Be2Sn2P3Sb (P1); HSE06 hybrid DFT; lattice constant a: 5.555 Å; b-axis lattice constant: 5.567 Å; unit-cell edge length c: 6.796 Å; mass per unit volume: 4.537 g/cm^3; mean nearest-neighbour distance: 2.305 Å; average nearest-neighbor distance around Sb (CN = 2): 2.426 Å
Hf3Zr3C2N4 (P3m1), neutral Zr vacancy (site 3 of 3), 36-atom cell, from the pure elements; r2SCAN+SOC (remark: doubtful: it includes the strain energy of another functional's geometry); formation energy E_f: 4.78 eV
FeSrO₂Cl (C2/m, #12); DFT (PBEsol) (remark: not the ground state); cell volume per atom: 17.3 Å³ per atom
Cs2Tl3Br5 (C2/m), Zn substituting for Tl (6-fold site), 1 in 9; AM05; net μ_spin per cell: 1 Bohr magnetons; largest on-site spin moment: 0.268 Bohr magnetons
Ti3Ni4 (R-3), Sc substituting for Ni (14-fold site), 1 in 16; HSE12s; density of states within about 0.4 eV of the Fermi energy: 0.598 states/eV per atom
ZnTi₄ (I4/mmm, #139), neutral antisite Ti on the Zn sublattice, supercell of 25 atoms, under titanium-rich conditions; AM05 (remark: doubtful: it includes the strain energy of another functional's geometry); formation energy E_f: 0.57 eV
NiFe₅ (C2/m, #12); MACE-MPA-0 (machine-learned potential) (remark: not the ground state); minimum optical phonon frequency ω_min at the Γ point (imaginary modes negative): 106.2 cm^-1
In7P4As3 (Cm), Hg substituting for In (site 3 of 7), 4.76% Hg; r2SCAN meta-GGA; lattice constant a: 18.49 Å; b-axis lattice constant: 4.228 Å; unit-cell edge length c: 10.37 Å; mean distance between the dopant and its 4 nearest neighbours: 2.595 Å; atomic volume change ΔΩ/Ω0: -0.201 %
NiAuIn2 (P-3m1); DFT (PBEsol); formation energy: -0.18 eV per atom
SiGe (Pmmn, #59), Ga substitutional on Si, substituted fraction x = 1/16; r2SCAN meta-GGA; calculated largest eigenvalue gap in the neighborhood of the Fermi level: 0.352 eV; calculated occupied-unoccupied gap: 0.000 eV; vs observed: Si0.5Ge0.5 (alloy, amorphous): optical gap 1.45 eV (film, hydrogenated a-Si,Ge:H, about 50 at.% Ge, glow discharge, Tauc plot)
MnMg₃N₃ (Cmcm, #63), neutral Mg vacancy (5-fold site), periodic cell with 28 atoms; r2SCAN+rVV10; calculated largest eigenvalue gap in the neighborhood of the Fermi level: 0.467 eV; calculated occupied-unoccupied gap: 0.000 eV
NbZrSb(100) surface (Pnma, #62), 14.7 Å slab; DFT-LDA; workfunction: 3.35 eV
Zn₃TiZr₂ (P4/mmm, #123); PET-MAD-S 1.6 (machine-learned potential); modulus of rigidity (Hill average): 27.48 GPa; Hill-averaged Young's modulus: 76.05 GPa; C11: 122.4 GPa; C12: 102.1 GPa; C13: 102.4 GPa; C33: 124.6 GPa
PbCs₂Cl₂At₂(100) surface (I4/mmm, #139), 5.7 Å slab; DFT-LDA; IP: 5.63 eV
Ta₂ZrMgO₈ (P2, #3), neutral Ta vacancy (site 1 of 2), periodic cell with 24 atoms; DFT (PBEsol); net μ_spin per cell: 5 Bohr magnetons; largest on-site spin moment: 1.008 Bohr magnetons
CuAuBa₂ (Amm2, #38); HSE06 hybrid DFT; density of states within about 0.2 eV of the Fermi energy: 0.620 states/eV per atom; average electron speed at the Fermi level: 4.866 10⁵ m/s